First-principles data

Compound & System & Functional & Remark & Result \\
\hline
substrate-free HfO$_{2}$ film 4 cation layers thick, cut parallel to the (100) plane of the non-polar Pbcn crystal & clean slab, indexed to a 4.9 × 5.7 × 5.2 Å bulk cell & one-shot HSE06 on r2SCAN+rVV10 orbitals and geometries & not checked against measurements; the k-mesh can miss a band edge & IP (average of both sides) 8.45 eV; electron affinity χ (two-surface average) 2.90 eV; calculated band gap (counting any surface states) 5.55 eV \\
a free-standing (211) film of 5 cation layers cut from antipolar orthorhombic (Pbca) ZrO2 & indexed on a 10.1 × 5.3 × 5.1 Å cell, at -1.5% biaxial strain, bare & r2SCAN+rVV10 & the same calculation in HSE06 missed its lab check; the k-mesh can miss a band edge & average bulk-referenced IP of the two surfaces 7.54 eV \\
isolated slab with 8 metal-atom layers built from bulk ferroelectric Pca21 Hf$_{0.5}$Zr$_{0.5}$O$_{2}$ in the (110) orientation & polarization along the c axis, alternating Hf/Zr layers, coverage of 1 HF per 37 Å² on each surface & r2SCAN+rVV10 & not checked against measurements; sensitive to the arrangement of H; the k-mesh can miss a band edge & IP (average of both sides) 7.46 eV; electron affinity χ (two-surface average) 2.97 eV; calculated band gap (counting any surface states) 4.49 eV \\
free-standing wurtzite (P6_3mc) AlN(11$\bar{2}$0) slab with 7 cation layers & bare surfaces & r2SCAN+rVV10 & the same calculation in HSE06 missed its lab check; the k-mesh can miss a band edge & average bulk-referenced IP of the two surfaces 6.26 eV \\
a free-standing (100) film of 6 cation layers cut from rutile (P42/mnm) TiO2 & at +2% biaxial strain, bare & r2SCAN+rVV10 & the same calculation in HSE06 missed its lab check; the k-mesh can miss a band edge & average bulk-referenced IP of the two surfaces 7.62 eV \\